## Be3HgZn2Te6 (beryllium mercury zinc telluride) (P3m1, #156), neutral Te monovacancy (next to 3 Be and 1 Zn), 36-atom simulation cell, with respect to the elemental phases
PBEsol results
formation energy E_f: 3.70 eV

## TaMo5 (P-3m1)
HSEsol+SOC results
calculated E_gap: 0.00 eV

## TlBr (thallium bromide) (P63/mmc, #194), (11-20) face, 11.2 Å thick film
PBEsol results
ionization energy: 5.07 eV

## La2NiAu2 intermetallic (C2/m, #12), (010) face, 8.0 Å thick film
r²SCAN+rVV10 results
density of states N(E) averaged over approximately E_F ± 0.2 eV: 0.645 states/eV per atom

## Co2Pt3Cu intermetallic (P4/mmm, #123), (110) face, 7.6 Å thick film
EV93 results
total magnetic moment per atom: 0.84 μB per atom

## SrCaPtAl intermetallic (R3m, #160), Au-on-Pt substitution, with 14.3% gold
HSE06 results
density of states N(E) averaged over approximately E_F ± 0.4 eV: 0.643 states/eV per atom

## PdCuSn2 intermetallic (P-3m1, #164), neutral Sn-on-Pd antisite, periodic cell with 36 atoms
r²SCAN results
density of states N(E) averaged over approximately E_F ± 0.4 eV: 0.324 states/eV per atom

## MgIn2P2 (magnesium indium phosphide) (P63/mmc, #194), (10-10) face, 6.8 Å thick film
HSE06 results
remark: doubtful: it includes the strain energy of another functional's geometry
surface energy σ: 1.19 J m-2